First-principles data

1. hydroxylated m-ZrO2(-111) at a bridging OH coverage of 4.5 nm⁻², surface Zr atom (bonded to 6 O, and to B of the adsorbate; 1.5 Å below the adsorbate-free surface's top heavy atom) beside reacted B2H6 (rearranged), adsorbed at an areal density of 0.75/nm²: HSE06 ΔSCF on r2SCAN+rVV10 geometries (remark: its lab check passed, but had no case like this; other products may be lower; less sure for a transition metal in a compound) core-level Zr 3d5/2 binding-energy shift (relative to the substrate's own line) 0.30 eV